ordered BiSb2O4Br0.5Cl0.5 [I4/mmm] was studied in HSE06 (remark: doubtful: it includes the strain energy of another functional's geometry), where its ΔEf equals -1.2 eV/atom.
Within r2SCAN, ordered In0.2Ga0.8P [I-4m2] is found to have a ΔEf of -0.5 eV/atom.
MgYNi2Si2 [P-3m1] was studied in r2SCAN, where its ΔEf equals -0.7 eV/atom.
CuFe3Sb4Te4 [Pm] was studied in PBEsol (remark: not the ground state), where its ΔEf equals 0.2 eV/atom.
V5CrPd2 [P-4m2] was studied in rev-vdW-DF2 (remark: doubtful), where its ΔEf equals -0.1 eV/atom.
Within PBEsol, ordered InAs0.5Sb0.5 [Pmc21] is found to have a ΔEf of -0.1 eV/atom.
Within PBEsol, ordered Cd0.2Hg0.2Mg0.1Zn0.5Se [Pm] is found to have a ΔEf of -0.6 eV/atom.
MgPd8 [I4/mmm] was studied in SCAN+rVV10 (remark: doubtful: it includes the strain energy of another functional's geometry), where its ΔEf equals -0.2 eV/atom.